Sc3VC2P2 (P-3m1); r²SCAN+SOC; density of states N(E) averaged over approximately EF ± 0.4 eV: 0.393 states/eV per atom